According to detailed balance with unit sticking on r²SCAN+rVV10//rev-vdW-DF2, SiF2 on the Si/Ti-terminated (0001) surface of Ti5Si3 (remark: the same calculation in rev-vdW-DF2 missed its lab check on binding energies; run without spin, with rev-vdW-DF2's change with spin added; the program warned about an electronic state) has a log10 of the desorption rate constant in s⁻¹ (200 °C) of -14.2, a log10 of the desorption rate constant in s⁻¹ (300 °C) of -8.8 and a log10 of the desorption rate constant in s⁻¹ (400 °C) of -4.9.

According to LC-ωPBE-D3(BJ)/SMD//B3LYP-D4, the aqueous cleavage of the Si-N bond of Si(NH2)2F-NHSiH3 (a cluster model of silicon nitride) by H2O2 (keeping its O-O bond) (extra explicit waters: 3, etchant: 1 M, mechanism: associative) (remark: this method missed its lab check) has a Gibbs energy of the product complex relative to the separated reactants (25 °C) of -30.6 kJ/mol.

According to binary-encounter-Bethe (BEB) theory on Hartree-Fock orbitals with an ωB97M-V threshold, gaseous MgCpBr (name: bromo(cyclopentadienyl)magnesium) (remark: not checked against measurements) has an electron-impact ionization rate coefficient (Maxwellian electrons, kT = 2 eV) of 7.1e-16 m³/s, an electron-impact ionization rate coefficient (Maxwellian electrons, kT = 3 eV) of 5e-15 m³/s, an electron-impact ionization rate coefficient (Maxwellian electrons, kT = 5 eV) of 2.9e-14 m³/s and an electron-impact ionization rate coefficient (Maxwellian electrons, kT = 10 eV) of 1.3e-13 m³/s.

According to optB88-vdW//rev-vdW-DF2, the reaction 2 Rh(acac)(CO)2(g) + 11 AlH3(N(CH3)3)(g) → Rh2Al9(s) + 2 AlH2(acac)(g) + 11 N(CH3)3(g) + 4 CO(g) + 29/2 H2(g) (acac: acetylacetonate) (remark: this method missed its lab check, putting depositions too far uphill) has an electronic reaction energy of -3.66 eV, a reaction free energy with each gas at 1 bar (200 °C) of -15.39 eV, a reaction free energy with each gas at 1 bar (300 °C) of -17.64 eV and a reaction free energy with each gas at 1 bar (400 °C) of -19.91 eV.

At the RPBE//rev-vdW-DF2 level, splitting of Mo(CO)5* into co-products Mo(CO)4* and CO* on the (111) face of molybdenum (remark: this method puts whole depositions too far uphill) shows a reaction energy (each species adsorbed separately) of -1.14 eV.

According to LC-ωPBE-D3(BJ)/SMD//B3LYP-D4, the aqueous Si(OSiH3)2(OH)-OSiH3 + HCl reaction (Si–O cleavage, SiO2 cluster model) (extra explicit H2O: 3, etchant: 1 mol/L, preassociated, mechanism: associative, path: alternative to lowest found) (remark: this method missed its lab check) has a Gibbs energy barrier at 25 °C (largest rise from the reactants or any minimum reached first) of 90.8 kJ/mol.

According to ωB97M-V without VV10//ωB97X-D3(BJ), gaseous BH(NHMe)2 (name: bis(methylamino)borane) (remark: not checked against measurements) has a mean static electronic polarizability of 8.95 Å³.

At the rev-vdW-DF2 level, C2H4 adsorbed at the Si-terminated (011) face of MnP-structured RhSi, with axes b < a < c (remark: this method missed its lab check on binding energies) shows a harmonic free energy of adsorption at 10 Pa (200 °C) of 0.23 eV, a harmonic free energy of adsorption at 10 Pa (300 °C) of 0.49 eV and a harmonic free energy of adsorption at 10 Pa (400 °C) of 0.74 eV.